| crystal | method | remark | result |
|---|---|---|---|
| Cu (110)/Cd$_2$GeAs$_4$ (001) interface | r²SCAN+rVV10 | this method failed a lab check: work of separation | work of separation per unit area 1.71 J/m^2 |
| BeSe (110)/Ba$_2$TiO$_4$ (10$\bar{1}$) heterostructure | r²SCAN+rVV10 with HSE06 band edges | - | valence-band edge of BeSe above that of Ba$_2$TiO$_4$ 1.75 eV; conduction-band edge of BeSe above that of Ba$_2$TiO$_4$ -0.684 eV |
| LaAsTe (100)/PbF$_2$ (111) heterostructure | r²SCAN+rVV10 with HSE06 band edges | - | valence-band edge of LaAsTe above that of PbF$_2$ 4.64 eV; conduction-band edge of LaAsTe above that of PbF$_2$ -0.330 eV |
| Ag(111) on PbWO4(101) (scheelite structure) | r²SCAN+rVV10 | this method failed a lab check: a work of adhesion's change between two substrates | interface separation energy 0.540 J/m^2; work of adhesion W$_{ad}$ (at most 2γ_metal) 0.537 J/m^2; equilibrium wetting angle θ$_{eq}$ 125 degrees |
| YAg (100)/ZrGeO$_4$ (001) interface | r²SCAN+rVV10 | this method failed a lab check: work of separation | work of separation per unit area 2.56 J/m^2 |
| TiB$_2$ (0001)/CaMoO$_4$ (001) interface, lattice match 2 | r²SCAN+rVV10 | - | shortest interfacial contact distance 1.87 angstrom; interface dipole potential 0.671 eV |
| WSi2N4 on Bi2Te2Se | r²SCAN+rVV10 | - | areal binding energy 16.2 meV/Å^2; interlayer spacing 3.53 angstrom; interface dipole energy -0.154 eV |
| CaF$_2$ (110)/Ag$_2$GeO$_3$ (001) heterostructure | r²SCAN+rVV10 with HSE06 band edges | - | valence-band edge of CaF$_2$ above that of Ag$_2$GeO$_3$ -3.83 eV; conduction-band edge of CaF$_2$ above that of Ag$_2$GeO$_3$ 4.42 eV |